Computed values

With r2SCAN+SOC, we obtain for a neutral Ta monovacancy in TaRuCo2 [I4/mmm, No. 139] (32-atom cell, from the pure elements) (remark: doubtful: it includes the strain energy of another functional's geometry) a formation energy of 4.48 eV. Calculations on the (110) surface of Rb3RhH6 [Fm-3m] (12.2 Å film) with MS0 yield an ionization energy of 3.75 eV.